Simulation summary

Q: What does RPBE give for a (110)-oriented surface of Mn₂Co₃Al (Cmmm)?
A: The surface energy is 2.4 J/m2.

Task: estimate the DFT-HSE06 result for β-SrCN₂.
Answer: calculated band gap 4.4 eV

Q: What does DFT-HSE06 give for CsLa₂I₇ (Cmmm)?
A: The calculated least direct gap is 3.15 eV and the calculated band gap with spin-orbit coupling is 2.72 eV.

Q: What does r²SCAN+rVV10, harmonic give for La₂CrN₃ (Immm)?
A: The lowest optical phonon at Γ (negative if imaginary) by r2SCAN is 109 cm⁻¹, the highest phonon at Γ without the LO shift by r2SCAN is 539 cm⁻¹, the lowest phonon among the waves that double the cell (negative if imaginary) by r2SCAN is 80 cm⁻¹, the most imaginary phonon (negative, or 0 if there is none) by r2SCAN is 0 cm⁻¹, the top of the phonon spectrum by r2SCAN is 584 cm⁻¹ and the mean phonon frequency by r2SCAN is 272 cm⁻¹.

Q: What does RPBE give for LiNi4Cu7 (P-1) (remark: −0.57 eV and −0.69 eV on other faces)?
A: The adsorption energy of CO less that of COOH by RPBE is -0.99 eV.

Task: estimate the DFT-r2SCAN result for a (21-3)-oriented surface of Pt₆Si₅ (P2₁/m).
Answer: surface energy 1.6 J/m2

Q: What does the study of adsorption in HSE06+D4 (starting from r²SCAN+rVV10's structures) give for a (100)-oriented surface of Ag₂H₃C₆O₄SCl (P2₁/c)?
A: The adsorption energy of CO by HSE06+D4 is -0.17 eV.

Q: What does r²SCAN+rVV10 give for a (510)-oriented surface of CdIn₄Sb₄Se (Cm)?
A: The surface energy is 0.5 J/m2.

Q: What does DFT-r2SCAN give for La16MnPd31B32C16 (I-42m)?
A: The volume is 13 Å³/atom.

Q: What does r²SCAN+rVV10 give for Mg2PtGa (P63/mmc)?
A: The formation energy is -0.7 eV/atom.

Task: estimate the DFT-r2SCAN result for a (10-10)-oriented surface of Hf₅Sb₃ (P6₃/mcm).
Answer: surface energy 1.1 J/m2

Q: What does r²SCAN+rVV10 give for Na₂LiAlP₂ (Cmce)?
A: The magnetic moment is 0.0 μB/atom.

Q: What does HSE06 (on a learned potential's structures, which DFT didn't relax again where its forces were small, with any size correction from that potential's own relaxations, and in HSE06's lattice) give for Ba₃Ti₂O₇ (I4/mmm) (ion: O, by: vacancy, directions: 3) (remark: here with no correction for the supercell's size)?
A: The migration barrier for O by vacancies in all three directions, by HSE06 is 2.36 eV.

Q: What does DFT-r2SCAN give for SrNi₂P₄ (Fddd)?
A: The magnetic moment is 0.0 μB/atom.

Q: What does RPA, on RPBE's structures give for a (10-11)-oriented surface of Mo₃Te₄ (R-3) (sites: 1)?
A: The adsorption energy of H in the RPA is 0.12 eV, the adsorption energy of OH in the RPA is 0.14 eV and the adsorption energy of H less that of OH in the RPA is -0.02 eV.

Q: What does DFT-r2SCAN give for CaNiBN (P4/nmm)?
A: The formation energy is -1.0 eV/atom.